First-principles data

Task: estimate the rev-vdW-DF2 result for the ring opening of adsorbed cyclo[C(CH)CHCHCHCH] to adsorbed CHCHCHCHCCH on the Si-terminated (011) surface of PtSi (lattice parameters b < a < c).
Answer: d(C–C) at the saddle point for the bond being cleaved 2.36 Å, modulus of the imaginary harmonic frequency of the transition structure on a rigid slab 373 cm^-1, net charge on the adsorbate at the saddle point (Bader partitioning) -1.46 e and ZPE correction to Ea,fwd -0.13 eV

Q: What does rev-vdW-DF2 give for the reaction CH2C(CH2)CO* → CH2CCH2* + CO* on Ru(0001)?
A: The d(C–C) at the saddle point for the bond being cleaved is 1.71 Å, the modulus of the imaginary harmonic frequency of the transition structure on a rigid slab is 310 cm^-1, the net charge on the adsorbate at the saddle point (Bader partitioning) is -0.53 e and the ZPE correction to Ea,fwd is -0.06 eV.